formula; system; theory; remark; result
pristine (0001) facet of α-phase Al2O3; Si atom (bonded to 2 F, and to O of the surface) of intact adsorbed SiF2, at a coverage of 0.73/nm²; r²SCAN on r²SCAN+rVV10 geometries; "partly dissociated, with a bond stretched by over 18%; at best metastable, as a reacted form is lower"; "Bader effective charge of silicon in the ground state 1.72 e; Bader atomic charge q(Si) in the core-hole final state, hole charge counted 2.03 e; screening electrons gained by the adsorbate with the core hole (Bader count, which overstates charge transfer) 0.44"
ferroelectric orthorhombic ZrO2 (space group Pca21) with 1.56% of the anion sites occupied by N and 1.56% by Cl; zero stress, Zr32O62NCl supercell, homogeneous switching via Pbcm with O atoms crossing the cation planes; DFT-PBEsol; not checked against measurements; "ferroelectric switching energy barrier 122.5 meV per formula unit; energy of the switched state referenced to the as-built state, dopants staying on the same sites 4.2 meV per formula unit; Psp (half the switching charge along c) 64.1 μC cm⁻²"
host O atom near the a-SiO2/β-Ga2O3(-201) interface; 0.4 Å into the amorphous SiO2 from interface 1, total charge +1, reaction: O-H → H on another O, sought towards the channel's middle; r²SCAN + harmonic transition-state theory; "one path at one site in one model; only H's modes are counted, with one too many at the saddle; no tunnelling; not checked against measurements"; "H/D KIE for the reverse step at 125 °C 2.6; H/D KIE for the reverse step at 400 °C 1.7"
amorphous In-Ga-Zn oxide (In:Ga:Zn = 3:1:1); O atom (bonded to 1 In and 2 Ga at 1.85 to 2.12 Å), defect-free, quenched sample 5; DFT (r2SCAN); "such values missed their lab check; a learned potential made the glass"; "nuclear quadrupole coupling constant C_Q of ¹⁷O 4.60 MHz; quadrupolar asymmetry 0.67"
N on O's site near the interface of Al2O3 on Al0.25Ga0.75N(0001); 2.9 Å into the amorphous Al2O3 from interface 2, the N face, (000-1), of Al0.25Ga0.75N against Al2O3, at a site bonded to 3 Al; hybrid DFT (HSE06); one site in one model; "spin-only total magnetic moment of the supercell, charge state 0 1 μ_B; minimum bond length at the N atom (N–Al bond), charge state 0 1.796 Å; atomic charge of N in the intrinsic atomic orbital basis, charge state 0 -0.77 e; largest local magnetic moment by Hirshfeld analysis, on N, charge state 0 0.74 μ_B"
HfO2 in the polar orthorhombic phase (space group Pca2_1, No. 29) with uncompensated V_O on 3.12% of O sites; (111) film at 0% biaxial strain (Hf32O62 cell), uniform switching through the Pbcm phase, oxygen moving across the cation layers; r²SCAN+rVV10; -; "average anion displacement relative to the cations 0.692 Å; effective anion charge averaged over the switching path -2.05 e"
GaN(0001), with NH2 on three in four of the top Ga atoms and NH3 on the rest; etch step *Ga + *NH2 + HCl(g) + H2O(g) → *Ga-Cl + H2O(g) + NH3(g) (HCl turning NH2 into NH3, with H2O as the proton's relay), 1.05 nm² cell; r²SCAN+rVV10; "not checked against measurements; the polar slab has an unscreened field; the saddle may be that of another motion"; "ΔE‡ from an intermediate 1.19 eV; ΔETS (relative to the separated reactants) -0.33 eV; barrier for the reverse step, starting from the adsorbed products 1.52 eV"
Mo diffusion along the coincidence interface of Ir(111) with Si-terminated 3C-SiC(111); matched at 4:3 surface cells, rotated by 30°, SiC strained by 1.9% and 1.9%; DFT (r2SCAN); "this method missed its lab check; an idealized interface"; energy change on segregation from the lowest-energy site in bulk Ir (negative if energetically favourable) -0.04 eV
Al(CH3CH(CH2)CH3)Br* ⟶ Al(CH3CH(CH2)CH3)* + Br* over the Al termination of D023-type ZrAl3(110); -; optB88-vdW//rev-vdW-DF2; this method puts whole depositions too far uphill; energy change of the surface reaction, each species adsorbed on its own 0.02 eV
near-interface N vacancy in SiO2/GaN(1-100); 0.5 Å into GaN from interface no. 1, site having 3 Ga and 1 Si atoms as bonding partners; hybrid DFT (HSE06); "one site in one model; a metastable level; the defect moves or rebonds away from this site; includes a wider rearrangement of the stack; this method missed its lab check"; "Fermi level position above the GaN VBM where the stable charge state changes between +3 and +2 2.08 eV; depth of the (+3/+2) level below the GaN conduction band minimum 1.13 eV; ε(+3/+2) − E_VBM, a-SiO2 2.98 eV; depth of the (+3/+2) defect level below the conduction band edge of amorphous SiO2 4.50 eV"
InP (indium phosphide); Se–vacancy complex (Se_P–V_In), charge -1, spin 1/2, about Cs symmetry, nucleus: In with 4 P at 2.55 to 2.57 Å, 2.55 Å from the atom with the most spin; DD-PBE0 on HSE06 geometries; -; net unpaired spin inside the atomic Voronoi polyhedron 0.003 electrons
adsorbed CHNH2 → adsorbed CHNH + adsorbed H on θ-CuAl2(101) with Al/Cu termination; -; optB88-vdW//rev-vdW-DF2; not checked against measurements; energy change of the surface reaction, each species adsorbed on its own -0.20 eV